{"compound": "clean (100) surface of TiN", "system": "reaction APTES → C9H22NO3Si* + H* (by C-H scission, with the H going to the surface's N; APTES = (3-aminopropyl)triethoxysilane), 1.16 nm² cell, gas at 10 Pa", "method": "transition-state theory on optB88-vdW//r²SCAN+rVV10", "remark": "r2SCAN+rVV10 missed its lab check on sticking probabilities; crowded by its periodic images; the product can fall back, so it assumes a further step that takes 1 s; with estimated vibrations", "log10 of the net turnover frequency in s⁻¹ at 150 °C, neglecting competing reactions": -9.7, "log10 of the net turnover frequency in s⁻¹ at 250 °C, neglecting competing reactions": -7.3, "log10 of the net turnover frequency in s⁻¹ at 350 °C, neglecting competing reactions": -5.8, "log10 of the net turnover frequency in s⁻¹ at 450 °C, neglecting competing reactions": -4.8}